First-principles data

LDA gives Y2Ni2Si (space group C2/m) a calculated energy gap of 0.00 eV.
r²SCAN predicts that Cs2KRbAs6 (space group Fmm2) (remark: doubtful) has an electron effective mass m* of 0.57 m0.
r2SCAN+rVV10 predicts that Mn2Cl2BrI (space group Cm) has a highest spin magnetic moment among all atomic sites of 4.578 μ_B.
MACE-MPA-0 (machine-learned potential) gives an Al atom occupying a Ti lattice site in monoclinic BaSrTiSe4 (space group P2_1/m, monoclinic) (1/4 substitution) a substitutional energy of 1.05 eV.
HSE06 gives a neutral W-on-Te antisite in a sheet of WSTe (vs. pure elements, 48 atoms/cell) an E_form of 5.15 eV.
HSE06+D3(BJ) gives an atomically thin sheet of monoclinic WMo2Se4Te2 (space group Cm, monoclinic) (layer number N = 1) (remark: doubtful) an IP of 5.77 eV.
r2SCAN+rVV10 predicts that an atomically thin sheet of trigonal SnGeSe3 (space group P-31m, trigonal) (2-layer slab) has an avg. NN distance r_NN of 2.465 angstrom, an out-of-plane distance between the outermost atoms of 10.51 angstrom and an average interlayer spacing of 6.767 angstrom.
MACE-MPA-0 (machine-learned potential) gives cubic AuSnSb (space group F-43m, cubic) an isotropic shear modulus μ (Hill approximation) of 3.48 GPa, a VRH Young's modulus of 10.25 GPa, a C11 of 84.77 GPa, a C12 of 55.11 GPa, a C44 of 0.46 GPa and a Poisson's ratio (Hill) of 0.474.
HSE06 gives the rhombohedral HfTaCN(11-20) surface (space group R-3m, rhombohedral) (6.3 Å thin film) a calculated energy gap of 0.00 eV.
r²SCAN predicts that Si substituting for Ge in Sc4Ge3 (space group I-43d) (1 in 12) (remark: doubtful: the average over energy may be far from the value at the Fermi level itself, and can even change the other way) has a density of states N(E) averaged over approximately E_F ± 0.4 eV of 0.475 states/eV per atom.
r²SCAN gives the orthorhombic Y2Se3(001) surface (space group Fddd, orthorhombic) (12.1 Å thin film) an IP of 5.48 eV.
PBEsol gives triclinic Cu4ZnGe (space group P-1, triclinic) a ρ of 8.711 g/cm^3, an avg. NN distance r_NN of 2.559 angstrom and an average nearest-neighbor distance around Ge (CN = 12) of 2.614 angstrom.
SevenNet-0+D3(BJ) (machine-learned potential) gives monoclinic Sb4O2S2TeSe (space group Cm, monoclinic) a volume per atom of 23.1 Å³ per atom.
HLE16 gives trigonal RaMnTeO6 (space group P312, trigonal) a calculated largest spacing between adjacent energy levels near the Fermi level of 1.400 eV and a calculated HOMO-LUMO energy gap ΔE_HL of 1.400 eV.
WC predicts that the cubic HgSnBi2(110) surface (space group Fm-3m, cubic) (10.8 Å thin film) (remark: doubtful: it includes the strain energy of another functional's geometry) has a γ_surf of 0.49 J/m2.
PBEsol predicts that tetragonal CrMnAl2 (space group P4mm, tetragonal) has a density of states N(E) averaged over approximately E_F ± 0.2 eV of 0.347 states/eV per atom, a mean carrier speed at the Fermi energy of 2.998 10⁵ m/s, an isotropic shear modulus μ (Hill approximation) of 125.3 GPa, a VRH Young's modulus of 302.3 GPa, a C11 of 330.2 GPa and a C12 of 100.2 GPa.